Calculated properties

non-crystalline ZrO2 layer over a non-crystalline Al2O3 underlayer, Al atom (bonded to 5 O at 1.81 to 2.05 Å; 1.8 Å from the defect's centre; 1.7 Å into the amorphous Al2O3 from the interface) at an O vacancy (charge +1; spin moment 1 μB; 0.1 Å into the amorphous Al2O3 from the interface) in a stack; HSE06 ΔSCF (remark: atoms' shifts narrowly missed their lab check; one small model of the interface; the mean of any spin-split line; atoms move off their sites; the defect has rebonded away from its first site; the frozen core made Al's shifts 12% off in test molecules); ΔEB(Al 2p) relative to the same atom in the defect-free system: 0.41 eV
Al2O3 layer on the (0001) surface of Al0.25Ga0.75N, Al atom (bonded to 3 N at 1.87 to 1.89 Å and 1 S at 2.24 Å; bonded to the added S; 1.7 Å into the Al0.25Ga0.75N from the interface at the N face (000-1) of Al0.25Ga0.75N) at an N dangling bond (backed by two Ga and one Al) with S in place of the N (charge 0; 0.6 Å into the Al0.25Ga0.75N from the interface at the N face (000-1) of Al0.25Ga0.75N) in a stack; r2SCAN ΔSCF on HSE06 geometries (remark: atoms' shifts narrowly missed their lab check; one small model of the interface; the glass has partly ordered; the frozen core made Al's shifts 12% off in test molecules); Al 2p binding energy minus its average over interior sites of the Al0.25Ga0.75N without the defect: 0.19 eV
hexagonal BN, aluminum-oxygen pair (AlB–ON), at the measured lattice, charge -1, atom: Al with 2 N at 1.82 Å, 1 O at 1.91 Å and 1 B at 2.16 Å, part of the defect; HSE06 ΔSCF on r2SCAN geometries (remark: such values missed their lab check, which had only other elements); Al 2p core-level binding energy shift relative to substitutional Al on the B site in charge state 0: -1.42 eV
non-crystalline Al2O3 layer over a non-crystalline In3GaZn2O8 underlayer, Al atom (bonded to 4 O at 1.80 to 2.18 Å and 1 S at 2.33 Å; bonded to the added S; 1.5 Å into the amorphous Al2O3 from the interface) at an O vacancy with added S (charge 0; 0.4 Å into the amorphous Al2O3 from the interface) in a stack; HSE06 ΔSCF (remark: atoms' shifts narrowly missed their lab check; one small model of the interface; includes a wider rearrangement of the stack; the frozen core made Al's shifts 12% off in test molecules); ΔEB(Al 2p) relative to the same atom in the defect-free system: -0.08 eV
non-crystalline Al2O3 layer over a non-crystalline InGaZnO4 underlayer, Al atom (bonded to 5 O at 1.75 to 2.06 Å; 2.1 Å from the defect's centre; 5.1 Å into the amorphous Al2O3 from the interface) at an O vacancy (charge +2; 4.3 Å into the amorphous Al2O3 from the interface) in a stack; HSE06 ΔSCF (remark: atoms' shifts narrowly missed their lab check; one small model of the interface; includes a wider rearrangement of the stack; the frozen core made Al's shifts 12% off in test molecules); ΔEB(Al 2p) relative to the same atom in the defect-free system: 1.05 eV
Al2O3 (amorphous) between the (110) faces of two molybdenum electrodes, Al atom (bonded to 5 O at 1.79 to 2.04 Å; 4.8 Å into the amorphous Al2O3 from the electrode's outer plane) in a stack; LAK ΔSCF on r2SCAN geometries (remark: atoms' shifts narrowly missed their lab check; one small model of the interface; the stack has a lower, rebuilt form; the shift's zero is unsure by a few tenths of an eV; the frozen core made Al's shifts 12% off in test molecules); core-level shift (CLS) of Al 2p from its mean binding energy in amorphous Al2O3 between 3 and 5.5 Å from the metal: -0.05 eV
non-crystalline Al2O3 layer over a non-crystalline SiO2 underlayer, Al atom (bonded to 3 O at 1.72 to 1.97 Å and 1 Al at 2.57 Å; 2.6 Å from the defect's centre; 0.7 Å into the amorphous Al2O3 from the interface) at an O vacancy with added H (charge -1; 1.4 Å into the amorphous Al2O3 from the interface) in a stack; HSE06 ΔSCF (remark: atoms' shifts narrowly missed their lab check; one small model of the interface; includes a wider rearrangement of the stack; the frozen core made Al's shifts 12% off in test molecules); ΔEB(Al 2p) relative to the same atom in the defect-free system: -1.33 eV
TaN(001)/a-Al2O3/TaN(001) stack, Al atom (bonded to 3 O at 1.85 to 1.90 Å and 1 Ta at 2.71 Å; 2.4 Å into the amorphous Al2O3 from the electrode's outer plane) in a stack; r2SCAN ΔSCF (remark: atoms' shifts narrowly missed their lab check; one small model of the interface; the stack has a lower, rebuilt form; the shift's zero is unsure by a few tenths of an eV; the frozen core made Al's shifts 12% off in test molecules); core-level shift (CLS) of Al 2p from its mean binding energy in amorphous Al2O3 between 3 and 5.5 Å from the metal: -1.43 eV
pseudomorphic Al0.25Ga0.75N on GaN(0001), Al atom (bonded to 3 N at 1.81 Å; 2.4 Å from the defect's centre; 6.0 Å into the Al0.25Ga0.75N from the interface at the N face (000-1) of GaN) at an N vacancy (charge +3; 6.1 Å into the Al0.25Ga0.75N from the interface at the Ga face (0001) of GaN) in a stack; r2SCAN ΔSCF on HSE06 geometries (remark: atoms' shifts narrowly missed their lab check; one small model of the interface; the alloy is an ordered stand-in; a final state kept from drawing electrons into an empty level; the frozen core made Al's shifts 12% off in test molecules); Al 2p binding energy minus its average over interior sites of the Al0.25Ga0.75N without the defect: 1.67 eV
4H-SiC, aluminum-carbon pair (Al_Si–C_i), 4H polytype, charge -1, on the Si site with 4 C at 1.88 to 1.89 Å and the C site with 4 Si at 1.88 to 1.90 Å, atom: Al with 5 C at 1.95 to 2.12 Å, part of the defect; PBEsol ΔSCF on r2SCAN geometries (remark: such values missed their lab check, which had only other elements); Al 2p core-level binding energy shift relative to substitutional Al on the Si site in charge state -1: 0.64 eV
wurtzite AlN (space group P63mc), Ge on Al's site next to O on N's site, charge -2, atom: Al with 1 O at 1.78 Å and 3 N at 1.88 Å, 1.8 Å from the defect; HSE06 ΔSCF on r2SCAN geometries (remark: such values missed their lab check, which had only other elements); ΔBE(Al 2p) vs. defect-free bulk: -0.40 eV